{"compound": "FeCo2Ni2", "space_group": "C2/m", "method": "PBEsol", "shortest distance between two atoms [Å]": 2.449}
{"compound": "InGaSb2", "space_group": "Cm", "method": "PBEsol", "shortest distance between two atoms [Å]": 2.815}
{"compound": "Zn5S4Se", "space_group": "Cm", "method": "PBEsol", "shortest distance between two atoms [Å]": 2.317}
{"compound": "Y5Ru2", "space_group": "C2/c", "method": "PBEsol", "shortest distance between two atoms [Å]": 2.708}
{"compound": "SnGeSiN4", "space_group": "P21/m", "method": "r2SCAN", "shortest distance between two atoms [Å]": 1.723}
{"compound": "TaW", "space_group": "P2/m", "method": "PBE", "shortest distance between two atoms [Å]": 2.713}
{"compound": "hafnium titanate (HfTiO4)", "space_group": "P21/c", "method": "PBE", "shortest distance between two atoms [Å]": 1.955}
{"compound": "La4Y2O9", "space_group": "C2/m", "method": "PBE", "shortest distance between two atoms [Å]": 2.229}
{"compound": "PbSi5", "space_group": "C2/m", "method": "PBEsol", "shortest distance between two atoms [Å]": 2.327}
{"compound": "α-tungsten diphosphide", "method": "PBE", "shortest distance between two atoms [Å]": 2.205}
{"compound": "Y2Sc2InN5", "space_group": "C2/m", "method": "PBE", "shortest distance between two atoms [Å]": 2.243}
{"compound": "Ga3InN4", "space_group": "Cm", "method": "PBE", "shortest distance between two atoms [Å]": 1.940}
{"compound": "NbW2Si6", "space_group": "C2/m", "method": "PBE", "shortest distance between two atoms [Å]": 2.639}
{"compound": "Ni2GeSi", "space_group": "P21/m", "method": "PBE", "shortest distance between two atoms [Å]": 2.289}
{"compound": "Au4N3F3", "space_group": "C2", "method": "PBE", "shortest distance between two atoms [Å]": 1.984}
{"compound": "GaAl5As6", "space_group": "C2/m", "method": "PBE", "shortest distance between two atoms [Å]": 2.627}